First-principles data

Crystal & Functional & Remark & Adsorption energy at the step's foot, from the free atom (negative if bound) [eV] \\
\hline
lone Mn adatom on stepped Au(111) at the B step (triangular microfacet) & DFT (PBEsol) & the same calculation in r2SCAN+rVV10 missed its lab check on metal adatoms; the adatom is metastable, as it's lower once it enters or rearranges the surface & -3.914 \\
a single Hf adatom at an A step (with a square microfacet) of Os(0001) & RPBE & the same calculation in r2SCAN+rVV10 missed its lab check on metal adatoms & -7.811 \\
isolated Hf adatom at the A-type step (square microfacet) of Pt(111) & RPBE & the same calculation in r2SCAN+rVV10 missed its lab check on metal adatoms; the adatom is metastable, as it's lower once it enters or rearranges the surface & -8.713 \\
lone In adatom at a step of Nb(110) whose edge runs along a close-packed row & RPBE & the same calculation in r2SCAN+rVV10 missed its lab check on metal adatoms; the slab's magnetism may be an artefact & -2.982 \\
a single Pt adatom at an A step (with a square microfacet) of Ru(0001) & r²SCAN+rVV10 & this method missed its lab check on metal adatoms; the slab's magnetism may be an artefact & -6.716 \\
a single Hf adatom at a close-packed step of fcc Co(100) & RPBE & the same calculation in r2SCAN+rVV10 missed its lab check on metal adatoms; the adatom is metastable, as it's lower once it enters or rearranges the surface & -6.308 \\
lone W adatom on stepped Re(0001) at the B step (triangular microfacet) & RPBE & the same calculation in r2SCAN+rVV10 missed its lab check on metal adatoms & -6.798 \\
lone Al adatom on stepped Rh(111) at the B step (triangular microfacet) & r²SCAN+rVV10 & this method missed its lab check on metal adatoms; the slab's magnetism may be an artefact & -5.645 \\
lone Mn adatom on stepped Ir(111) at the B step (triangular microfacet) & DFT (PBEsol) & the same calculation in r2SCAN+rVV10 missed its lab check on metal adatoms & -5.016 \\
lone Fe adatom on stepped Cu(111) at the B step (triangular microfacet) & DFT (PBEsol) & the same calculation in r2SCAN+rVV10 missed its lab check on metal adatoms & -4.170 \\
isolated Ru adatom at the A-type step (square microfacet) of Hf(0001) & DFT (PBEsol) & the same calculation in r2SCAN+rVV10 missed its lab check on metal adatoms & -8.643 \\